Calculated properties

Compound; Space group; Case; Theory; Remark; Result
rhombohedral TaCo2Ni(0001) surface; R-3m, no. 166; 6.2 Å slab; HSE06; -; "density of states within about 0.2 eV of the Fermi level 0.277 states/eV per atom; spin polarisation near the Fermi level 25.01 %; largest spin moment on one atom 1.493 μB"
tetragonal FeRh3Al2(101) surface; P4/mmm, no. 123; 5.6 Å slab; HSE06; -; "density of states within about 0.2 eV of the Fermi level 0.254 states/eV per atom; spin polarisation near the Fermi level -14.85 %; largest spin moment on one atom 3.683 μB"
trigonal CaYCu2Ge2; P-3m1, no. 164; -; r2SCAN; -; density of states within about 0.2 eV of the Fermi level 0.471 states/eV per atom
Fe6Ga; R-3m; -; r2SCAN+rVV10; -; "density of states within about 0.2 eV of the Fermi level 0.467 states/eV per atom; spin polarisation near the Fermi level -26.38 %; largest spin moment on one atom 2.778 μB"
BaRh4Sn6; I-42m; (001) surface, 9.6 Å film; HSE12s; -; density of states within about 0.2 eV of the Fermi level 0.480 states/eV per atom
orthorhombic Ti5Nb(010) surface; Amm2, no. 38; 4.9 Å slab; r2SCAN; -; density of states within about 0.2 eV of the Fermi level 1.590 states/eV per atom
orthorhombic ScZnIn2(001) surface; Cmcm, no. 63; 12.4 Å slab; r2SCAN; -; density of states within about 0.2 eV of the Fermi level 0.680 states/eV per atom
tetragonal BaIn3Bi(100) surface; I4mm, no. 107; 4.9 Å slab; PBEsol; doubtful: the cells may differ in a second way, such as a distortion that only some of them made, so their differences needn't come from the stated change; density of states within about 0.2 eV of the Fermi level 0.431 states/eV per atom
monoclinic Sc2MnFeCGe2; Cm, no. 8; -; HSE06; -; "density of states within about 0.2 eV of the Fermi level 0.359 states/eV per atom; spin polarisation near the Fermi level 27.41 %; largest spin moment on one atom 2.668 μB"
monoclinic AgSn2Bi(001) surface; P21/m, no. 11; 11.1 Å slab; r2SCAN; -; density of states within about 0.2 eV of the Fermi level 0.389 states/eV per atom
monoclinic Pd6AuSb2(010) surface; C2/m, no. 12; 8.3 Å slab; HSE06; -; density of states within about 0.2 eV of the Fermi level 0.358 states/eV per atom
BaCu2Si; Pmmn; -; GAM; -; density of states within about 0.2 eV of the Fermi level 0.395 states/eV per atom
MoIr2; I41/amd; (001) surface, 11.5 Å film; r2SCAN+SOC; -; density of states within about 0.2 eV of the Fermi level 0.789 states/eV per atom
Y4AgAl3; P4/mmm; -; r2SCAN+SOC; -; density of states within about 0.2 eV of the Fermi level 0.553 states/eV per atom
orthorhombic BaIn; Cmcm, no. 63; -; LDA; -; density of states within about 0.2 eV of the Fermi level 0.418 states/eV per atom
monoclinic Ba4Sr3Ca2(010) surface; C2/m, no. 12; 13.3 Å slab; r2SCAN; -; density of states within about 0.2 eV of the Fermi level 1.472 states/eV per atom
tetragonal Co3Pt2Al; P4/mmm, no. 123; -; rev-vdW-DF2; -; "density of states within about 0.2 eV of the Fermi level 1.223 states/eV per atom; spin polarisation near the Fermi level -58.56 %; largest spin moment on one atom 1.841 μB"
tetragonal Fe4Rh5Zn(110) surface; P4/mmm, no. 123; 8.4 Å slab; r2SCAN; -; "density of states within about 0.2 eV of the Fermi level 0.437 states/eV per atom; spin polarisation near the Fermi level -43.65 %; largest spin moment on one atom 3.488 μB"
monoclinic Ti4CoAl3; Cm, no. 8; -; PBEsol; -; density of states within about 0.2 eV of the Fermi level 0.954 states/eV per atom
rhombohedral ordered Zr0.5Ti0.5C; R-3m, no. 166; -; HSE12; -; density of states within about 0.2 eV of the Fermi level 0.092 states/eV per atom
cubic Ti6Sn2O(111) surface; Fm-3m, no. 225; 14.3 Å slab; HSE06; -; density of states within about 0.2 eV of the Fermi level 0.673 states/eV per atom
cubic Sc2PdAg; Fm-3m, no. 225; -; r2SCAN; -; "density of states within about 0.2 eV of the Fermi level 0.705 states/eV per atom; mean Fermi velocity 5.441 10⁵ m/s"
SnAsTe3; P21/m; -; HSEsol; -; density of states within about 0.2 eV of the Fermi level 0.371 states/eV per atom
Fe4Zn3; -; thin film exposing the (001) face, film thickness ~10 Å, {100}-oriented with respect to the parent cubic axes, In in place of the outermost Zn; HSE06; -; "density of states within about 0.2 eV of the Fermi level 0.381 states/eV per atom; spin polarisation near the Fermi level -19.70 %; largest spin moment on one atom 3.009 μB"